Computed values

r2SCAN on HSE06 geometries gives the Si–W complex (Si(Hf)–W(Hf)) in ordered Hf₀.₅Zr₀.₅O₂ in Pc (polar orthorhombic phase, Hf and Zr on alternating (001) planes, 0 charge state, spin S = 1, ≈C1 symmetry) an integrated spin density summed over all Hf sites of 0.03 electrons, an integrated spin density summed over all O sites of 0.42 electrons, an integrated spin density summed over all Si sites of 0.00 electrons, an integrated spin density summed over all W sites of 1.44 electrons and an integrated spin density summed over all Zr sites of 0.10 electrons.
r2SCAN on HSE06 geometries predicts that Sc on Hf's site next to Zr on Hf's site in monoclinic HfO2 in P21/c (charge 0, spin 1/2, about C1 symmetry) has an integrated spin density summed over all Hf sites of -0.04 electrons, an integrated spin density summed over all O sites of 1.05 electrons, an integrated spin density summed over all Sc sites of -0.01 electrons and an integrated spin density summed over all Zr sites of 0.00 electrons.
DD-PBE0 on HSE06 geometries gives the Ti–vacancy complex (Ti(Hf)–V(O)) in zircon-type HfSiO₄ (net charge -2, S = 1 spin state, roughly Cs-symmetric) an integrated spin density summed over all Hf sites of 0.07 electrons, an integrated spin density summed over all O sites of 0.21 electrons, an integrated spin density summed over all Si sites of 0.06 electrons and an integrated spin density summed over all Ti sites of 1.66 electrons.